Simulation summary

r²SCAN predicts that SiB4O8 [C2, No. 5] (temperature: 900) has a lattice thermal conductivity in its best direction at 900 K by the Boltzmann equation in r2SCAN of 16.69 W/(m K), a mean lattice thermal conductivity with one isotope of each element at 900 K by the Boltzmann equation in r2SCAN of 12.90 W/(m K), a share of the heat-carrying phonons' scattering that is by four-phonon collisions at 900 K by the Boltzmann equation in r2SCAN of 13.9 %, a free path beyond which half of the heat is carried at 900 K by the Boltzmann equation in r2SCAN of 27.3 nm, a lattice thermal conductivity along a at 900 K by the Boltzmann equation in r2SCAN of 16.36 W/(m K) and a lattice thermal conductivity along b at 900 K by the Boltzmann equation in r2SCAN of 11.64 W/(m K).